{"formula": "AgSbSeS2", "sg": "Cm", "xc": "r2SCAN+D3(BJ)", "density of electronic states g(E) within roughly 0.4 eV on either side of the Fermi level [states/eV per atom]": 0.402}
{"formula": "Ti7WC6N2", "sg": "Pm", "xc": "MS0", "density of electronic states g(E) within roughly 0.4 eV on either side of the Fermi level [states/eV per atom]": 0.289}